Computed values

Compound; Symmetry; System; Method; Remark; Formation energy [eV per atom]; lab value
wurtzite MgSe; P63mc; -; r²SCAN+rVV10; -; -1.45; MgSe (phase not stated): formation enthalpy -272.9 kJ/mol
Zr0.75Sc0.25Ir3B4; P63/m; disordered solid solution; DFT-r2SCAN; -; -0.59; -
ordered In0.125Al0.875N; Cm; -; DFT-r2SCAN; -; -1.39; -
Tl3SbBr6; P42/m; -; r²SCAN+rVV10; -; -0.85; -
geikielite (MgTiO3); R-3; -; DFT-r2SCAN; -; -3.24; formation enthalpy -3.2619 eV/atom
Cd0.75Zn0.25TiO3; R-3; disordered solid solution; DFT-r2SCAN; -; -2.56; -
Mg0.25Zn0.75GeAs2; I-42d; disordered solid solution; DFT-r2SCAN; -; -0.26; -
Co0.75Fe0.25Si; P213; disordered solid solution; DFT-r2SCAN; -; -0.43; -
In2GaPaBr8; P2/m; -; r²SCAN+rVV10; -; -1.07; -
Ga2AlN3; Imm2; -; DFT-r2SCAN; -; -0.97; -
V0.25Sc0.75B2; P6/mmm; random alloy; DFT-r2SCAN; -; -0.87; -
α-Ga4GeO8; -; -; DFT-r2SCAN; -; -2.02; -
B0.923Ga0.077N; F-43m; random alloy; DFT-r2SCAN; -; -1.16; -
BaW0.35Mo0.65O4; I41/a; disordered solid solution; DFT-r2SCAN; -; -2.80; -
Sr2Cr0.25Al0.75TaO6; Fm-3m; disordered solid solution; r²SCAN+U; -; -3.40; -
kesterite-type Cu2ZnGeTe4; -; -; r²SCAN+rVV10; -; -0.21; -
AgGaSSe; I-42d; random alloy; DFT-r2SCAN; -; -0.58; -
Fe2(SO4)3; R-3; -; r²SCAN+U; -; -1.60; formation enthalpy -2583 kJ/mol (298.15 K)
Y1.25Hf3.75Ge4; Pnma; disordered solid solution; DFT-r2SCAN; The cell didn't keep the structure that is given, since it was strained by 7%, so its values are those of a distorted form; -0.77; -
CaAl12O19; P63/mmc; -; DFT-r2SCAN; -; -3.31; formation enthalpy -10813 kJ/mol, or -3.5022 eV/atom (298 K)
BaFeTeO6; C2; -; DFT-r2SCAN; -; -1.79; -
SrPtIn6; P4/mmm; -; DFT-r2SCAN; -; -0.48; -
Bi12Ge0.333Sn0.667O20; I23; disordered solid solution; DFT-r2SCAN; -; -1.34; -
6H-BaFeO3; -; -; r²SCAN+U; -; -2.19; -